crystal  symmetry  case  functional  remark  result  measured
(111)-oriented cubic PuRh3 surface  #221  9.1 Å thick film  SOGGA  -  work function 3.96 eV  -
orthorhombic Mg2AgGa8  #65  -  SOGGA  -  density of states within about 0.4 eV of the Fermi level 0.356 states/eV per atom  -
zircon-type ZrSiO4  -  -  rigid-ion Morse (force field)  -  shear modulus (Hill average) 118.3 GPa; Young's modulus (Hill average) 307.2 GPa; elastic constant C11 527.9 GPa; elastic constant C12 113.2 GPa; elastic constant C13 137.6 GPa; elastic constant C33 460.3 GPa  shear modulus = 108.92 GPa (zircon, single crystal, 298 K, Hill average from single-crystal elastic constants, ultrasonic pulse), Young's modulus = 206 GPa (zircon), C11 = 424.4 GPa (zircon), C12 = 69.7 GPa (zircon, single crystal, 298 K, nonmetamict), C13 = 154.2 GPa (zircon, single crystal, 298 K), C33 = 489.6 GPa (zircon)
Hf5S8Se2  C2/m  sheet, 1 layer  DFT-LDA  doubtful: it includes the strain energy of another functional's geometry  energy of formation -1.57 eV per atom  -
monoclinic BiIn3Se6  #11  point defect Pb_Bi, 1 out of 4  r2SCAN+D3(BJ)  -  substitution energy 0.46 eV  -
cubic SrRu4Sb12  #204  point defect Bi_Sb, 1 out of 24  DFT-LDA  -  density of states within about 0.4 eV of the Fermi level 0.661 states/eV per atom  -
CsLaTe2  R3m  -  HSE  -  lattice constant a 4.736 Å; lattice constant c 27.05 Å; density 4.997 g/cm³; mean distance to the nearest neighbour 3.400 Å; shortest distance between two atoms 3.255 Å  -
monoclinic Li5ReO6  #12  point defect Ni_Li (site 1 of 3), 1 out of 20  GGA-PBEsol  -  net spin moment of the cell 1 μB; largest spin moment on one atom 1.388 μB  -
hexagonal Hf2CSi  #194  point defect V_Hf^{0}, 32-atom supercell  r²SCAN  -  density of states within about 0.4 eV of the Fermi level 0.291 states/eV per atom  -
Cs2MgCdP2  P-4m2  Sb substituting for Cd, 1 in 8  r2SCAN+SOC  -  substitution energy 2.30 eV  -
tetragonal Sr2Au4Ga3Al  #115  point defect Ga_i^{0}, 30-atom supercell  TM  -  density of states within about 0.4 eV of the Fermi level 0.406 states/eV per atom  -
triclinic MgC5P2H16O9Cl2  #2  point defect V_C^{0} (site 3 of 5), 70-atom host supercell, chemical potentials taken from the elemental phases  rVV10  -  defect formation energy 0.87 eV  -